Formula & Symmetry & Case & Method & Remark & Result \\
\hline
B$_{3}$N$_{2}$P & No. 44 & - & r2SCAN & - & theoretical energy band gap 1.0 eV \\
CoBi$_{2}$Te$_{4}$ & No. 166 & - & LDA & - & theoretical energy band gap 0.0 eV \\
ScGa$_{2}$Al$_{2}$N$_{5}$ & No. 160 & under 5 GPa & PBEsol & - & cell parameter a 3.160 angstrom; lattice constant c 39.07 angstrom; D$_{calc}$ 4.547 g/cc; average nearest-neighbour interatomic distance 1.916 angstrom; shortest N–X distance (X in the first shell) 1.876 angstrom; largest N–ligand distance in the first coordination shell 2.099 angstrom \\
NaCdP & No. 186 & - & PBEsol & doubtful: the gap is so narrow that the bands may be crossed or inverted & theoretical minimum vertical band gap 0.141 eV \\
Sr$_{2}$Fe$_{2}$O$_{5}$ & No. 123 & ferromagnetic configuration & PBEsol & - & magnetization M 0.8 μB/atom \\
FeMg3S8 & R-3 & -1.5% biaxial strain in the (11-20) plane & PBEsol & - & theoretical minimum vertical band gap 0.771 eV \\
Ga4N & Pm-3m & - & LDA & - & volume 16 Å³/atom \\
BaTeF$_{6}$ & No. 43 & +2% axial strain along [010] at fixed cross-section & HSE06@PBE & - & theoretical minimum vertical band gap 7.192 eV \\
WSeTe & P-3m1 & -1% biaxial strain in the (0001) plane & HSE06@PBE & - & theoretical energy band gap 1.1 eV \\
Co$_{2}$PtAl & No. 47 & biaxially strained by +1.6% in the (100) plane, cell otherwise fixed & PBEsol & - & theoretical energy band gap 0.0 eV \\
Sc$_{2}$MnSiN$_{4}$ & No. 187 & - & SevenNet-l3i5 (machine-learned potential) & doubtful: it relaxed to a cell whose proportions differ from the given one's by over 8%; without LO-TO splitting & highest optical phonon frequency at Γ 600 cm^-1 \\
SnSi$_{3}$Se$_{8}$ & No. 47 & - & MACE-MPA-0 (machine-learned potential) & - & lowest ω$_{opt}$(Γ) (< 0 if imaginary) -213.0 cm^-1 \\
Ge$_{3}$SnO$_{8}$ & No. 12 & - & LDA & - & theoretical energy band gap 0.9 eV \\
PrRh₃C₂ & P6/mmm & - & PBE & - & D$_{calc}$ 10.06 g/cc; average nearest-neighbour interatomic distance 2.352 angstrom; cell parameter a 5.378 angstrom; lattice constant c 3.120 angstrom; mean bond length between the Rh site and its 4 nearest neighbours 2.201 angstrom \\
SnSi$_{3}$O$_{8}$ & No. 143 & under 1.5 GPa & HSE06@PBE & - & theoretical energy band gap 5.4 eV \\
Pb$_{3}$GeTe$_{4}$ & No. 8 & under 3 GPa & rev-vdW-DF2 & - & conduction-band effective mass 0.23 mₑ \\